First-principles data

We ran r2SCAN, intrinsic part, bands filled at 300 K on ZrTaC2 (R-3m) and found that its collinear spin Hall conductivity from r2SCAN with spins parallel to the spin current is 62 ħ/e S/cm and its σSH (r2SCAN) is -205 ħ/e S/cm. We ran r2SCAN, intrinsic part, bands filled at 300 K on intermetallic WRu2 (I4_1/amd) (remark: two meshes differ by 39) and found that its collinear spin Hall conductivity from r2SCAN with spins parallel to the spin current is 19 ħ/e S/cm. When Th3Bi2As (P-3m1) is calculated with r2SCAN, intrinsic part, bands filled at 300 K, the collinear spin Hall conductivity from r2SCAN with spins parallel to the spin current is 191 ħ/e S/cm and the σSH (r2SCAN) is -28 ħ/e S/cm. We ran r2SCAN, intrinsic part, bands filled at 300 K on pyrite-type Bi2Pt and found that its collinear spin Hall conductivity from r2SCAN with spins parallel to the spin current is 95 ħ/e S/cm and its σSH (r2SCAN) is 673 ħ/e S/cm. When intermetallic Li2ThPd5 (I4/mmm) is calculated with r2SCAN, intrinsic part, bands filled at 300 K, the collinear spin Hall conductivity from r2SCAN with spins parallel to the spin current is 72 ħ/e S/cm and the σSH (r2SCAN) is 299 ħ/e S/cm. We ran r2SCAN, intrinsic part, bands filled at 300 K on the lanthanum sulfide LaS5 (Cmcm) and found that its collinear spin Hall conductivity from r2SCAN with spins parallel to the spin current is 69 ħ/e S/cm and its σSH (r2SCAN) is 74 ħ/e S/cm. When AlTa7N8 (Fm-3m) is calculated with r2SCAN, intrinsic part, bands filled at 300 K, the collinear spin Hall conductivity from r2SCAN with spins parallel to the spin current is 0 ħ/e S/cm and the σSH (r2SCAN) is -552 ħ/e S/cm. We ran r2SCAN, intrinsic part, bands filled at 300 K on the strontium niobium oxide SrNb4O6 (P4/mmm) and found that its collinear spin Hall conductivity from r2SCAN with spins parallel to the spin current is 1 ħ/e S/cm and its σSH (r2SCAN) is -29 ħ/e S/cm. When cubic BaNbO3 is calculated with r2SCAN, intrinsic part, bands filled at 300 K, the collinear spin Hall conductivity from r2SCAN with spins parallel to the spin current is 0 ħ/e S/cm and the σSH (r2SCAN) is -26 ħ/e S/cm. We ran r2SCAN, intrinsic part, bands filled at 300 K on the bismuth platinum selenide BiPtSe (P2_13) (remark: two meshes differ by 33) and found that its collinear spin Hall conductivity from r2SCAN with spins parallel to the spin current is 39 ħ/e S/cm. When intermetallic WRu3 (P6_3/mmc) is calculated with r2SCAN, intrinsic part, bands filled at 300 K, the collinear spin Hall conductivity from r2SCAN with spins parallel to the spin current is 188 ħ/e S/cm and the σSH (r2SCAN) is 215 ħ/e S/cm. When the lanthanum lead carbide La5Pb3C (P6_3/mcm) is calculated with r2SCAN, intrinsic part, bands filled at 300 K (remark: without its moments), the collinear spin Hall conductivity from r2SCAN with spins parallel to the spin current is 93 ħ/e S/cm and the σSH (r2SCAN) is 221 ħ/e S/cm. We ran r2SCAN, intrinsic part, bands filled at 300 K on intermetallic Pa2Pt (Fmmm) and found that its collinear spin Hall conductivity from r2SCAN with spins parallel to the spin current is 441 ħ/e S/cm and its σSH (r2SCAN) is 332 ħ/e S/cm. We ran r2SCAN, intrinsic part, bands filled at 300 K on intermetallic TaZnAl (Amm2) (remark: two meshes differ by 23) and found that its collinear spin Hall conductivity from r2SCAN with spins parallel to the spin current is 38 ħ/e S/cm. We ran r2SCAN, intrinsic part, bands filled at 300 K on the yttrium tin telluride Y5SnTe4 (I4/m) and found that its collinear spin Hall conductivity from r2SCAN with spins parallel to the spin current is 7 ħ/e S/cm and its σSH (r2SCAN) is -65 ħ/e S/cm. When intermetallic ThCd3 (P6_3/mmc) is calculated with r2SCAN, intrinsic part, bands filled at 300 K, the collinear spin Hall conductivity from r2SCAN with spins parallel to the spin current is 253 ħ/e S/cm and the σSH (r2SCAN) is -511 ħ/e S/cm. We ran r2SCAN, intrinsic part, bands filled at 300 K on pilsenite (Bi4Te3) (R-3m) and found that its collinear spin Hall conductivity from r2SCAN with spins parallel to the spin current is 255 ħ/e S/cm and its σSH (r2SCAN) is 627 ħ/e S/cm. We ran r2SCAN, intrinsic part, bands filled at 300 K on the hafnium aluminum nitride Hf3AlN (Cmcm) and found that its collinear spin Hall conductivity from r2SCAN with spins parallel to the spin current is 165 ħ/e S/cm and its σSH (r2SCAN) is -410 ħ/e S/cm. We ran r2SCAN, intrinsic part, bands filled at 300 K on Y2PdSb2 (P63mc) and found that its collinear spin Hall conductivity from r2SCAN with spins parallel to the spin current is 49 ħ/e S/cm and its σSH (r2SCAN) is 47 ħ/e S/cm. When C3Hf2OZr2 (R-3m) is calculated with r2SCAN, intrinsic part, bands filled at 300 K, the collinear spin Hall conductivity from r2SCAN with spins parallel to the spin current is 82 ħ/e S/cm and the σSH (r2SCAN) is -407 ħ/e S/cm. When Zr2SiAs3 (P-4m2) is calculated with r2SCAN, intrinsic part, bands filled at 300 K (remark: two meshes differ by 13), the collinear spin Hall conductivity from r2SCAN with spins parallel to the spin current is 4 ħ/e S/cm. We ran r2SCAN, intrinsic part, bands filled at 300 K on the niobium oxide NbO (Pm-3m) and found that its collinear spin Hall conductivity from r2SCAN with spins parallel to the spin current is 0 ħ/e S/cm and its σSH (r2SCAN) is -40 ħ/e S/cm. We ran r2SCAN, intrinsic part, bands filled at 300 K on rock-salt SbSc (Fm-3m) and found that its collinear spin Hall conductivity from r2SCAN with spins parallel to the spin current is 0 ħ/e S/cm and its σSH (r2SCAN) is 86 ħ/e S/cm. We ran r2SCAN, intrinsic part, bands filled at 300 K on PbPtTe (P213) and found that its collinear spin Hall conductivity from r2SCAN with spins parallel to the spin current is 53 ħ/e S/cm and its σSH (r2SCAN) is 95 ħ/e S/cm.